Calculated properties

According to SOGGA, CuSi2P3 (Imm2) has a formation energy per atom of -0.21 eV per atom.
At the DFT (PBEsol) level, TiNi2P2 (P-3m1) shows a formation energy per atom of -0.87 eV per atom.
At the r²SCAN+SOC level, MoPb2 (I4/mcm) shows a formation energy per atom of 0.38 eV per atom.
At the rSCAN level, K2TlAsCl6 (R3) (-0.8% biaxial strain parallel to (11-20)) shows a calculated energy band gap of 2.63 eV.
At the rMGGAC level, CsRb3TeHI (Imm2) (remark: doubtful) shows a hole conductivity effective mass (directional harmonic mean) of 1.973 mₑ.
According to DFT (r2SCAN), Mg2AgGaTe4 (I-42m) (+1.5% uniaxial strain parallel to [001]) (remark: without LO-TO splitting) has an ω_max(Γ) of 261 1/cm.
At the HSE12 level, ScPO4 (P2_1/c) (lattice parameters set to ScSbO4 values) shows a calculated lowest direct band-gap energy E_dir of 4.553 eV.
At the DFT (r2SCAN) level, Nb3B4 (Immm) (shear strain of +1.5% between the [010] and [001] directions) shows a lowest optical phonon frequency at Γ (imaginary shown as negative) of 197.5 1/cm.
According to DFT-LDA, In4AlP5 (R3m) (remark: doubtful: it includes the strain energy of another functional's geometry) has a formation energy per atom of -0.27 eV per atom.
At the DFT (PBEsol) level, Pb3SiGe4 (R3m) shows a mean atomic volume of 27.3 Å³/atom.
According to DFT (r2SCAN), NbWTiC3 (P3m1) has a mean atomic volume of 13.3 Å³/atom.
According to DFT (r2SCAN), BeLiVO4 (I-4) has a static dielectric constant of 7.4.
At the DFT (PBEsol) level, MgZr3N (Pmmm) (-2.4% biaxial strain in the (100) plane) shows a mean atomic volume of 17.9 Å³/atom.
At the DFT (PBEsol) level, BaPbWO6 (P312) (external pressure of 2 GPa) shows a lowest optical phonon frequency at Γ (imaginary shown as negative) of 25.08 1/cm, an average high-frequency dielectric constant of 5.114 and a directionally averaged long-wavelength refractive index of 2.261.
At the DFT (r2SCAN) level, CsLiCu2Br4 (I222) (-0.5% uniaxial strain along [100]) (remark: without LO-TO splitting) shows an ω_max(Γ) of 307 1/cm.
At the DFT-LDA level, YAlSi (P-6m2) shows an electronic density of states near the Fermi level (within about 0.2 eV) of 0.142 states/eV per atom.
According to DFT (PBEsol), Mg2BiSbO6 (R-3) (remark: without LO-TO splitting) has an ω_max(Γ) of 679 1/cm.
At the DFT (PBEsol) level, MgBe2SeS2 (Cc) (-1.2% uniaxial strain along [001]) shows a ΔE vs. the undeformed cell of 0.758 meV/atom and a σ (uniaxial, tension positive) of -1.146 GPa.
According to DFT (r2SCAN), CsSrTlCl6 (P312) has a mean atomic volume of 38.1 Å³/atom.
According to PET-OMAD-S (machine-learned potential), BaZrP2 (R-3m) has a formation energy per atom of -1.17 eV per atom.
According to DFT (PBEsol), Ti2Ga (Immm) has an electron-phonon coupling strength λ of 0.218 and a conduction-electron mean free path at 300 K of 6.846 nm.
According to PET-OMat-S (machine-learned potential), Ag2BiAsO6 (C2) (uniaxially strained by +2.4% along [100], zero transverse strain) has a lowest optical phonon frequency at Γ (imaginary shown as negative) of 45.04 1/cm.
At the DFT (PBEsol) level, KLiCdS2 (P2/c) shows a lowest optical phonon frequency at Γ (imaginary shown as negative) of -139.6 1/cm, an average high-frequency dielectric constant of 4.267 and a directionally averaged long-wavelength refractive index of 2.066.
According to r²SCAN+D4, CsAgI2 (P4/nmm) has a mean atomic volume of 42.4 Å³/atom.
According to SevenNet-l3i5 (machine-learned potential), RuPd2NiGe2 (P-4m2) has a bulk modulus K of 158 GPa.
According to EAM (force field), FeCo3Pt2 (P2/m) has a bulk modulus K of 194 GPa.
At the HISS+SOC level, YZrZn6 (P-6m2) shows a calculated energy band gap of 0.00 eV.
At the DFT (r2SCAN) level, SnPbGe4S2Te4 (Cm) (+1.5% biaxial strain parallel to (001)) (remark: without LO-TO splitting) shows an ω_max(Γ) of 221 1/cm.
According to MS-PBEl, ZnTiF6 (Fm-3m) (-1.5% biaxial strain parallel to (001)) has a mean atomic volume of 14.8 Å³/atom.
At the DFT-LDA level, CaO2 (Immm) shows a lowest optical phonon frequency at Γ (imaginary shown as negative) of 238.4 1/cm, an average high-frequency dielectric constant of 3.357 and a directionally averaged long-wavelength refractive index of 1.832. As measured, CaO2 (tetragonal, I4/mmm) has a refractive index of 1.895 (at 589 nm).
At the DFT (r2SCAN) level, CsTlO2 (R-3m) (-2.25% biaxial strain in the (0001) plane, other dimensions held) shows a mean nearest-neighbour distance of 2.481 Å, a shortest center-to-vertex distance in the Tl coordination polyhedron of 2.320 Å and a maximum first-shell bond length around thallium of 2.320 Å.
According to hybrid DFT (HSE06), SrAgGe3 (I4mm) has a mean atomic volume of 22.1 Å³/atom.